Simulation summary

## a-Al$_{2}$O$_{3}$ on a-InGa$_{3}$Zn$_{2}$O$_{8}$, Al atom (bonded to 5 O at 1.78 to 2.02 Å; 4.0 Å from the defect's centre; 0.1 Å into the amorphous InGa3Zn2O8 from the interface) at an O vacancy with added S (charge +6; 0.3 Å into the amorphous InGa3Zn2O8 from the interface) in a stack
PBEsol ΔSCF on HSE06 geometries results
remark: atoms' shifts narrowly missed their lab check; one small model of the interface; includes a wider rearrangement of the stack; an unsure alignment; atoms move off their sites; the passivant doesn't stay bonded at the defect; the frozen core made Al's shifts 12% off in test molecules
Al 2p chemical shift relative to the same atom in the absence of the defect: 1.00 eV
initial-state contribution to the Al 2p core-level shift relative to the same atom without the defect: 1.05 eV
final-state contribution to the Al 2p core-level shift relative to the same atom without the defect: -0.05 eV

## rhombohedral lanthanum aluminate (R$\bar{3}$c, #167), oxygen-site vacancy adjacent to an oxygen-site vacancy, charge 0, atom: Al with 4 O at 1.90 to 1.91 Å, 1.9 Å from the defect
r2SCAN ΔSCF results
remark: such values missed their lab check, which had only other elements
Al 2p core-level shift relative to the perfect crystal: -1.07 eV
initial-state component of the aluminum 2p XPS chemical shift, referenced to the defect-free host: -0.23 eV
final-state term of the Al 2p CLS (referenced to the defect-free bulk): -0.84 eV

## wurtzite AlN (P63mc), Y on Al's site next to a vacancy of N, charge +1, atom: Al with 3 N at 1.84 to 1.89 Å, 2.0 Å from the defect
r2SCAN ΔSCF results
remark: such values missed their lab check, which had only other elements
Al 2p core-level shift relative to the perfect crystal: 0.53 eV
initial-state component of the aluminum 2p XPS chemical shift, referenced to the defect-free host: 0.97 eV
final-state term of the Al 2p CLS (referenced to the defect-free bulk): -0.44 eV

## 4H-silicon carbide, boron substitutional on silicon adjacent to an aluminum substitutional on silicon, 4H polytype, charge 0, on the Si site with 4 C at 1.88 to 1.89 Å and the Si site with 4 C at 1.89 to 1.90 Å, atom: Al with 4 C at 1.97 to 2.05 Å, part of the defect
r2SCAN ΔSCF results
remark: such values missed their lab check, which had only other elements
Al 2p core-level binding energy shift relative to substitutional Al on the Si site in charge state -1: 0.63 eV
initial-state contribution to the Al 2p core-level shift relative to substitutional Al on the Si site in charge state -1: 0.78 eV
final-state relaxation contribution to the Al 2p BE shift (reference: Al on the Si sublattice at charge -1): -0.15 eV

## amorphous Al$_{2}$O$_{3}$ film on a β-Ga$_{2}$O$_{3}$($\bar{2}$01) substrate, Al atom (bonded to 5 O at 1.76 to 2.04 Å; 3.2 Å from the defect's centre; 3.8 Å into the amorphous Al2O3 from the interface) at an O vacancy (charge +2; 1.9 Å into the amorphous Al2O3 from the interface) in a stack
r2SCAN ΔSCF on HSE06 geometries results
remark: atoms' shifts narrowly missed their lab check; one small model of the interface; the glass has partly ordered; the frozen core made Al's shifts 12% off in test molecules
Al 2p chemical shift relative to the same atom in the absence of the defect: 1.45 eV

## Al$_{2}$O$_{3}$ on the As-terminated (001) face of In$_{0.5}$Ga$_{0.5}$As, Al atom (bonded to 3 O at 1.82 to 1.90 Å and 2 Al at 2.66 to 2.83 Å; 1.2 Å from the defect's centre; 3.7 Å into the amorphous Al2O3 from the interface) at an O vacancy (charge 0; 2.8 Å into the amorphous Al2O3 from the interface) in a stack
HSE06 ΔSCF results
remark: atoms' shifts narrowly missed their lab check; one small model of the interface; the alloy is an ordered stand-in; the frozen core made Al's shifts 12% off in test molecules; not converged with the cell's size
ΔBE(Al 2p) vs. the interior mean of defect-free amorphous Al$_{2}$O$_{3}$: -0.52 eV

## a-Al$_{2}$O$_{3}$ on a-SiO$_{2}$, Al atom (bonded to 4 O at 1.72 to 1.80 Å; 2.0 Å from the defect's centre; 3.2 Å into the amorphous Al2O3 from the interface) at an O vacancy with added 2 H (charge +4; 2.4 Å into the amorphous Al2O3 from the interface) in a stack
HSE06 ΔSCF results
remark: atoms' shifts narrowly missed their lab check; one small model of the interface; includes a wider rearrangement of the stack; an unsure alignment; atoms move off their sites; the passivant doesn't stay bonded at the defect; the frozen core made Al's shifts 12% off in test molecules
Al 2p chemical shift relative to the same atom in the absence of the defect: 2.33 eV